clean Cu(111) surface, reaction HfCp2Cl2 → Hf(C5H5)Cl2* + C5H5* (HfCp2Cl2 = dichlorobis(cyclopentadienyl)hafnium), 0.88 nm² supercell, gas pressure 10 Pa; transition-state theory on r2SCAN+rVV10 (remark: this method missed its lab check on sticking probabilities; a higher saddle may lie on the way; crowded by its periodic images; the product can fall back, so it assumes a further step that takes 1 s; the saddle covers only part of the step); common logarithm of the net per-site reaction rate in s⁻¹ at 150 °C, competition from other reactions ignored: 1.0; common logarithm of the net per-site reaction rate in s⁻¹ at 250 °C, competition from other reactions ignored: -1.5; common logarithm of the net per-site reaction rate in s⁻¹ at 350 °C, competition from other reactions ignored: -3.4; common logarithm of the net per-site reaction rate in s⁻¹ at 450 °C, competition from other reactions ignored: -4.7
Al-terminated C15 Al2La(100) with a flat, clean surface, primitive surface cell; PBEsol + Boltzmann transport (remark: the same calculation in r2SCAN missed its lab check on pure metals); drift-momentum loss fraction 1 − p on electron scattering (specular = 0): 0.432; resistivity size-effect coefficient per surface, Δρ × t, thick-film limit, average over current directions: 13.11 μΩ cm nm; surface-induced resistivity increment times thickness, Δρ$_{s}$·d, per surface (thick film, transport along the lower-resistivity of two orthogonal surface axes): 12.31 μΩ cm nm; additional resistivity × thickness (Δρ·t) due to one surface of a thick film, with current flowing along the higher-resistance of two perpendicular surface axes: 13.90 μΩ cm nm; non-specularity 1 − p of electron scattering, unrelaxed geometry (0 if specular): 0.330; fully diffuse value of one surface's contribution to (ρ − ρ$_{0}$)d in a thick film: 30.33 μΩ cm nm
cubic Pt-Al compound PtAl$_{2}$ in Fm$\bar{3}$m, slip by 1/2[1$\bar{1}$0] on the (110) plane, d = 2.09 Å between the atomic planes on either side of the cut; LDA on r2SCAN geometries (remark: not checked against measurements); γ$_{usf}$, relaxed parallel as well as perpendicular to the slip plane: 887 mJ/m²
reaction 1/2 [RuF5]2(g) + 5/2 CH3CH2OH(g) → Ru(s) + 5/2 CH3CHO(g) + 5 HF(g); ωB97M-V with measured sublimation enthalpies (remark: this method missed its lab check); enthalpy of reaction at 298 K: -2.95 eV
the reaction Ir(cod)(Cp)* + O* → Ir(Cp)* + cyclo[CH(O)CH2CH2CHCHCH2CH2CH]* on Ir(111), cod: 1,5-cyclooctadiene; rev-vdW-DF2 (remark: this method missed its lab check; the path may rise further; only an estimate, as no saddle converged); E$_{TS}$ − E$_{IS}$, with the reactants adsorbed separately as the initial state: 0.15 eV
amorphous In-Ga-Zn-O (In:Ga:Zn = 1:1:4), Zn atom (bonded to 4 O; 3.87 Å from the defect) at interstitial H (charge -1; as a hydroxyl; nearest metals Zn at 2.2 Å, Zn at 2.7 Å, In at 2.7 Å, Zn at 2.7 Å and Zn at 2.8 Å); HSE06 on r2SCAN geometries (remark: such values missed their lab check; a learned potential made the glass; it may ionize in a larger cell; metals trap two of the electrons, and in HSE06 such forms are almost never as stable as charge +1); QCC C_Q for Zn-67: 22.1 MHz
amorphous SiO$_{2}$ with a methylated surface, used as a model of SiOCH, having 2.8 Si-CH$_{3}$ and 1.4 OH per square nanometer, reaction O-H* + Mo(NtBu)2(NMe2)2 → O-Mo(NtBu)2(NMe2)* + HNMe2 (Mo(NtBu)2(NMe2)2 = bis(tert-butylimido)bis(dimethylamido)molybdenum), 1.45 nm² supercell, gas pressure 10 Pa; transition-state theory on r2SCAN+rVV10 (remark: this method missed its lab check on sticking probabilities; one patch of a glass that a learned potential made; the slab may have a lower form); common logarithm of the net per-site reaction rate in s⁻¹ at 150 °C, competition from other reactions ignored: 4.1; common logarithm of the net per-site reaction rate in s⁻¹ at 250 °C, competition from other reactions ignored: 3.9; common logarithm of the net per-site reaction rate in s⁻¹ at 350 °C, competition from other reactions ignored: 3.0; common logarithm of the net per-site reaction rate in s⁻¹ at 450 °C, competition from other reactions ignored: 2.1
H$_{3}$PO$_{4}$-mediated hydrolytic scission of the Si–O bond in aqueous Si(OH)$_{3}$-OHf(OH)$_{3}$ (a molecular model of hafnium silicate), plus 3 explicit H2O, etchant conc. 1 M, proceeding associatively; ωB97M-V/C-PCM//B3LYP-D4 (remark: this method missed its lab check; includes the metal's uptake of water; the metal may hold too few waters; forms with a further bridge, which can be much lower, were left out); complexation free energy at 25 °C (reactant complex minus separated reactants): -95.8 kJ mol⁻¹; Gibbs free energy difference ΔG at 25 °C of transition state 1 (Si-O formation accompanied by H transfer) with respect to the sum of the isolated reactants: -5.0 kJ mol⁻¹; Gibbs energy change from the separated reactants to the first intermediate (adduct) at 25 °C: -17.5 kJ mol⁻¹; ΔG of TS2 vs. separated reactants (H transfer, 25 °C): -6.8 kJ mol⁻¹; G(INT2, adduct) − G(separated reactants) at 25 °C: -4.5 kJ mol⁻¹; free energy of the product complex with respect to the isolated reactants at 25 °C: -91.0 kJ mol⁻¹